Computed values

Formula & Space group & Case & Method & Remark & Result \\
\hline
cubic yttrium oxide & Ia$\bar{3}$, No. 206 & hafnium–nitrogen complex ($\mathrm{Hf_{Y}}$–$\mathrm{N_{O}}$), charge +1, spin 1/2, on the Y site with 6 O at a mean 2.28 Å, about C1 symmetry, nucleus: Hf with 5 O at 2.10 to 2.18 Å and 1 N at 2.14 Å, part of the defect, 2.14 Å from the atom with the most spin & DD-PBE0 on HSE06 geometries & the isotropic part lacks core polarization & isotropic ¹⁷⁷Hf hyperfine coupling a -31.0 MHz; axial ¹⁷⁷Hf hyperfine coupling b (A∥ = a + 2b) -0.60 MHz \\
zinc-blende indium phosphide & F$\bar{4}$3m, No. 216 & oxygen–hydrogen complex ($\mathrm{O_{P}}$–$\mathrm{H_{i}}$), charge +1, spin 1/2, about C3v symmetry, nucleus: P with 4 In at 2.55 to 2.59 Å, 4.11 Å from the atom with the most spin, mean of 6 alike & DD-PBE0 on HSE06 geometries & this charge is never the stable one & net spin on the atom (in its Voronoi cell) 0.010 electrons \\
gaseous ZnCl2(C2H4) & - & name: dichloro(ethylene)zinc & binary-encounter-Bethe (BEB) theory on G0W0 levels//ωB97X-D3(BJ) & not checked against measurements & total electron-impact ionization cross section at 12 eV 0.288 Å²; total electron-impact ionization cross section at 15 eV 2.08 Å²; total electron-impact ionization cross section at 20 eV 5.28 Å²; total electron-impact ionization cross section at 30 eV 9.95 Å²; total electron-impact ionization cross section at 50 eV 13.8 Å²; total electron-impact ionization cross section at 70 eV 14.7 Å² \\
rearranged configuration of clean monoclinic HfO$_{2}$(001) after HBr adsorption at 11.4 molecules/nm² & - & 1.05 nm² cell & r2SCAN+rVV10 & a rebuilt layer, which a real surface needn't reach & shift of the vacuum level from the unmodified surface (against the potential deep in the slab) 0.38 eV \\
the reaction Ir(MeCp)(chd)(g) + 6 NH3(g) → Ir(s) + C6H6(g) + 6 HCN(g) + 21/2 H2(g) & - & chd: 1,3-cyclohexadiene & optB88-vdW//rev-vdW-DF2 & this method missed its lab check, putting depositions too far uphill & electronic reaction energy 11.27 eV; reaction free energy with each gas at 1 bar (200 °C) 2.09 eV; reaction free energy with each gas at 1 bar (300 °C) 0.68 eV; reaction free energy with each gas at 1 bar (400 °C) -0.75 eV \\
gaseous SnFBr3 & - & name: tribromofluorotin & G0W0@ωB97X-D3(BJ)//ωB97X-D3(BJ) & - & binding energy of occupied level 1 (counted from the highest, with levels of like energy grouped) 11.5 eV \\
a-GaZnO (Ga:Zn = 2:1) & - & Ga atom (with a share of the trapped electrons; neighbours O at 1.85, 1.93 and 2.05 Å; nearest metal Zn at 2.54 Å; 1.77 Å from the defect) at an O vacancy holding one H (charge -1; as H on metal; the missing O was bonded to 2 Ga and 2 Zn; nearest metals Ga at 1.8 Å, Zn at 2.1 Å, Zn at 2.1 Å, Ga at 2.4 Å and Ga at 3.3 Å) & LAK ΔSCF on r2SCAN geometries & not checked against measurements; a learned potential made the glass; metals trap two of the electrons; includes a lasting rearrangement of the glass; without the cell's charged background, about 0.2 eV higher per unit of positive charge & core-level Ga 2p binding-energy shift (relative to its element's mean in the defect-free film) -0.74 eV \\
amorphous In-Ga oxide (In:Ga = 3:1) & - & In atom (bonded to 6 O at 2.11 to 2.25 Å), defect-free, quenched sample 6 & r2SCAN with semicore states & such values missed their lab check, which had only other elements; a learned potential made the glass & quadrupole coupling C_Q of ¹¹⁵In 153 MHz \\
amorphous SiO2 with 4.1 F per nm² & - & C atom (bonded to 3 H and C; one of 3 alike) of intact adsorbed (3-aminopropyl)triethoxysilane, coverage 0.69 per nm² & HSE06 ΔSCF on r2SCAN+rVV10 geometries & not checked against measurements; one small patch, and a learned potential made the glass; the surface is metastable, as it has a lower form & core-level C 1s binding-energy shift (relative to C bonded to 3 H and C in gaseous APTES) 0.64 eV \\
interstitially incorporated K in amorphous Al$_{3}$O$_{3}$N & - & charge +1, mean over cells & RPA on r2SCAN's orbitals & not checked against measurements; a learned potential made the glass; a lower path may be missing; the glass settles at the lowest site, which raises the barrier; from 1 of 2 cells & change from r2SCAN in the barrier to migrate 10 Å from its lowest site 0.01 eV \\
amorphous In-Ga oxide (In:Ga = 2:1) & - & O atom (bonded to 3 In and 1 Ga; to 2 In and 1 Ga without the defect; 3.10 Å from the defect) at an O vacancy holding one H (charge -1; as H on metal; the missing O was bonded to 1 In and 2 Ga; nearest metals In at 1.5 Å, Ga at 2.1 Å, Ga at 2.1 Å, In at 3.2 Å and Ga at 3.4 Å) & LAK on r2SCAN geometries & such values missed their lab check; a learned potential made the glass; the structure isn't a minimum in HSE06; it may ionize in a larger cell; metals trap two of the electrons, and in HSE06 such forms are almost never as stable as charge +1 & quadrupole coupling C_Q of ¹⁷O 2.81 MHz \\
the aqueous conversion of [Co(C2H3O2)2(H2O)4]⁺ (octahedral, singlet, ligand bound by 2 carboxyl O) to [Co(C2H3O2)(C2H4O2)(OH)(H2O)3]⁺ (octahedral, quintet, ligand bound by 2 carboxyl O, protonated at carboxyl O) & - & balanced by liquid water; ligand, in any protonation state: acetate & ωB97M-V/SMD//B3LYP-D4 with no outer waters & not checked against measurements & standard Gibbs energy change at 25 °C 39.5 kJ/mol \\
a-InGaO (In:Ga = 1:1) & - & In atom (bonded to 5 O; 3.78 Å from the defect) at an O vacancy holding one H (charge +1; as H on metal; the missing O was bonded to 3 Ga; nearest metals Ga at 1.7 Å, Ga at 2.0 Å, Ga at 2.3 Å, Ga at 3.3 Å and In at 3.5 Å) & LAK on r2SCAN geometries & such values missed their lab check, which had only other elements; a learned potential made the glass & quadrupole coupling C_Q of ¹¹⁵In -157 MHz \\
uncovered rutile TiO$_{2}$(110) surface & - & recoil ejection of O from the surface, kick along the outward normal to the O atom, which has 2 O-Ti bonds to the surface and is outermost, 1.15 nm² cell at 0 K, one trajectory after a recoil of 8.89 eV & r2SCAN molecular dynamics & - & force pulling the O back (at 5.4 fs) 5.98 eV/Å; force pulling the O back (at 12.06 fs) 4.95 eV/Å; force pulling the O back (at 21.29 fs) 2.52 eV/Å; force pulling the O back (at 31.62 fs) 1.46 eV/Å; force pulling the O back (at 48.28 fs) 0.59 eV/Å \\
germanium & Fd$\bar{3}$m, No. 227 & Ti on an interstitial site at the Shockley partial with a 30° angle between Burgers vector and dislocation line, Burgers vector 1/6⟨112⟩, line along ⟨110⟩, glide plane (111), core structure: glide set, with its core atoms paired along the line, one defect per 16.1 Å of line & r2SCAN & - & distance from Ti to its nearest atom (at the core, charge 0) 2.47 Å; Löwdin charge of Ti (at the core, charge 0) 0.72 e; Hirshfeld moment of Ti (at the core, charge 0) 1.21 μB; distance of its best site from the core's centre (charge 0) 1.7 Å; excess Voronoi volume of its best site in the clean core (charge 0) 0.7 % \\
a single Mn adatom on graphene under 3% of biaxial tension & - & - & transition-state theory on rev-vdW-DF2 with r2SCAN+rVV10's prefactor & the same calculation in r2SCAN+rVV10 missed its lab check on barriers; a closer site of lower spin may have been missed; only a scale, as the barrier is under 3 kT & rate per path of hopping in the easiest direction (100 °C) 2.3e+11 s⁻¹; rate per path of hopping in the easiest direction (250 °C) 4.8e+11 s⁻¹; rate per path of hopping in the easiest direction (400 °C) 7.1e+11 s⁻¹ \\